Compound	Space group	System	Theory	Remark	Result
NaPSe3	#12	-	r2SCAN meta-GGA	-	mean atomic volume 26.9 Å^3/atom
Ba2ZrNbO6	Fm-3m	-	LDA (VWN)	-	calculated VBM–CBM gap 0.00 eV
Zn5STe4	#160	-	r2SCAN meta-GGA	-	mean atomic volume 26.7 Å^3/atom
Ti4N3	Cmmm	-	r2SCAN meta-GGA	-	ΔHf -1.76 eV/atom
Mg7In	#225	-	DFT-LDA	-	ΔHf -0.04 eV/atom
PdPt	R-3m	-	r2SCAN meta-GGA	-	lowest zone-center optical phonon frequency (negative if imaginary) 53.44 cm⁻¹
ZrAsP	P4/nmm	-	OFR2	doubtful: it includes the strain energy of another functional's geometry	ΔHf -0.98 eV/atom
Ba2GaTaO6	#225	-	r2SCAN+D3(BJ)-ATM	without LO-TO splitting	highest Γ-point phonon frequency 795 cm⁻¹
NbRh2Pd	#123	-	HSE06 hybrid DFT	-	ΔHf -0.60 eV/atom
TiPtCuZn	#119	-	r2SCAN meta-GGA	-	average DOS within approximately ±0.2 eV of the Fermi level 0.702 states/eV per atom; Fermi-surface average of vF 3.394 10⁵ m/s; directionally averaged bare plasma frequency 4.057 eV; intraband plasma energy for polarisation parallel to the c axis 4.030 eV; direction-averaged ρλ 11.00 10⁻¹⁶ Ω m²; basal-plane ρλ 10.92 10⁻¹⁶ Ω m²
GeSi5	I-4m2	-2.4% uniaxial strain along [001], other dimensions held	DFT-LDA	-	calculated Eg^dir 0.273 eV
Ga2Te5	I4/m	-	r2SCAN meta-GGA	doubtful: two programs disagree under PBEsol	300 K lattice thermal conductivity (LTC) transverse to the c axis 2.170 W/(m K)